r2SCAN run on Sr₃Cu₄Al₄ (space group I4̄3m, no. 217) finished: interband ε2 (3 eV) = 9.4, interband ε2 (5 eV) = 4.4
r2SCAN run on TiWMoCr (space group F4̄3m, no. 216) finished: magnetic moment = 0.0 μB per atom